Simulation summary

monoclinic Al₈P₂As₃Sb₃ in Cm, Se_Sb (site 1 of 3), 1 in 12 by SevenNet-0 (machine-learned potential) => substitution energy -1.17 eV
chalcopyrite MgSiAs2 in I-42d, Cu substituting for Si, 1 in 10 by LDA (remark: doubtful: it includes the strain energy of another functional's geometry) => substitution energy 2.69 eV
cubic SrLaAuIn in F-43m, Ca_La, 1 in 8 by PET-OMat-S (machine-learned potential) => substitution energy 0.21 eV
cubic BeHg₃Te₄ in P-43m, Al_Hg, 1 in 12 by MACE-MPA-0 (machine-learned potential) => substitution energy -0.20 eV